DFT results

r2SCAN run on TiMoN2 (titanium molybdenum nitride) (P-6m2), same cell size and shape as HfMoN2 finished: density of states within about 0.2 eV of the Fermi energy = 0.470 states/eV per atom, avg. Fermi velocity v_F = 3.807 10⁵ m/s
PBE run on C4GeSi4Sn (Imm2) finished: density of states within about 0.2 eV of the Fermi energy = 0.096 states/eV per atom
revTPSS run on Y2CuO4 (I4/mmm) finished: density of states within about 0.2 eV of the Fermi energy = 0.096 states/eV per atom
rSCAN run on CaMgCuO3 (calcium magnesium copper oxide) (Imm2) finished: density of states within about 0.2 eV of the Fermi energy = 0.115 states/eV per atom
rev-vdW-DF2+U run on Ba2FeTaO6 (P4/mmm), -3% biaxial strain in the (001) plane (remark: not the ground state) finished: density of states within about 0.2 eV of the Fermi energy = 0.066 states/eV per atom, spin polarization around the Fermi energy = -44.94 %, largest atomic spin magnetic moment = 4.263 μ_B
r²SCAN+rVV10 run on PtNiSe2 (platinum nickel selenide) (R3m), same cell size and shape as PtNiTe2 finished: density of states within about 0.2 eV of the Fermi energy = 0.622 states/eV per atom, avg. Fermi velocity v_F = 4.611 10⁵ m/s
PBE run on intermetallic YAuCu4 (F-43m), biaxial ε_∥ = +4.5%, (001) plane finished: density of states within about 0.2 eV of the Fermi energy = 0.505 states/eV per atom, strain energy E_s = 23.86 meV/atom, half-trace of the in-plane stress tensor (compression negative) = 5.545 GPa
PBE run on Cu2SbBr (R-3m) finished: density of states within about 0.2 eV of the Fermi energy = 0.347 states/eV per atom, avg. Fermi velocity v_F = 6.712 10⁵ m/s
LDA run on C2GeSi2Sn (Cm), biaxial ε_∥ = -1.5%, (100) plane finished: density of states within about 0.2 eV of the Fermi energy = 0.104 states/eV per atom, strain energy E_s = 6.295 meV/atom, half-trace of the in-plane stress tensor (compression negative) = -4.644 GPa
PBE run on antimony (Sb) (Fm-3m) finished: density of states within about 0.2 eV of the Fermi energy = 0.720 states/eV per atom, avg. Fermi velocity v_F = 13.46 10⁵ m/s
PBE run on Ti2PbC (P63/mmc), +1.5% biaxial strain in the (0001) plane finished: density of states within about 0.2 eV of the Fermi energy = 0.561 states/eV per atom
PBEsol run on Hf2S3Se3Ta (P3m1), biaxial ε_∥ = -1.2%, (0001) plane finished: density of states within about 0.2 eV of the Fermi energy = 0.284 states/eV per atom
SCAN run on Sn3Pb3Si2 (tin lead silicide) (P3m1) finished: density of states within about 0.2 eV of the Fermi energy = 0.189 states/eV per atom
LDA run on Mn2GaAl2Ge (P4mm), +1.6% biaxial strain in the (001) plane, other dimensions held finished: density of states within about 0.2 eV of the Fermi energy = 0.434 states/eV per atom, spin polarization around the Fermi energy = -11.67 %, largest atomic spin magnetic moment = 2.283 μ_B
r2SCAN run on Pb2TiRuO6 (I4/m), +1.6% uniaxial strain along [001], other dimensions held finished: density of states within about 0.2 eV of the Fermi energy = 0.247 states/eV per atom, spin polarization around the Fermi energy = -100 %, largest atomic spin magnetic moment = 1.114 μ_B, strain energy E_s = 2.855 meV/atom, applied uniaxial stress (σ > 0 for tension) = 4.595 GPa
PBE run on intermetallic IrPt3Al4 (Pm) finished: density of states within about 0.2 eV of the Fermi energy = 0.349 states/eV per atom
PBEsol run on ordered Hf0.25Ti0.75N (Cmmm) finished: density of states within about 0.2 eV of the Fermi energy = 0.421 states/eV per atom
optB88-vdW run on intermetallic MoRu2Al (Fm-3m) finished: density of states within about 0.2 eV of the Fermi energy = 0.973 states/eV per atom, avg. Fermi velocity v_F = 2.383 10⁵ m/s
PBE run on Na4RuPtSb4 (C2/m), +1.5% uniaxial strain along [010] finished: density of states within about 0.2 eV of the Fermi energy = 0.401 states/eV per atom, strain energy E_s = 0.727 meV/atom, applied uniaxial stress (σ > 0 for tension) = 0.696 GPa
MS2 run on CdMn3Te4 (cadmium manganese telluride) (P-3m1), under 1.5 GPa (remark: doubtful) finished: density of states within about 0.2 eV of the Fermi energy = 0.072 states/eV per atom, spin polarization around the Fermi energy = 54.60 %
PBEsol run on WRuO4 (tungsten ruthenium oxide) (Cmmm), biaxial ε_∥ = -1.2%, (001) plane finished: density of states within about 0.2 eV of the Fermi energy = 0.530 states/eV per atom
LAK run on CInNb2 MAX phase (P63/mmc) finished: density of states within about 0.2 eV of the Fermi energy = 0.430 states/eV per atom
optB88-vdW run on Zr3V3C4 (P3m1), on the lattice of Zr3Ti3C4 (remark: doubtful) finished: density of states within about 0.2 eV of the Fermi energy = 0.543 states/eV per atom
PBE run on intermetallic Ti3Sn (Pm-3m) finished: density of states within about 0.2 eV of the Fermi energy = 1.424 states/eV per atom, avg. Fermi velocity v_F = 1.841 10⁵ m/s, Voigt–Reuss–Hill shear modulus = 37.87 GPa, VRH-averaged elastic modulus E = 102.2 GPa, stiffness matrix element C11 = 126.3 GPa, stiffness matrix element C12 = 107.2 GPa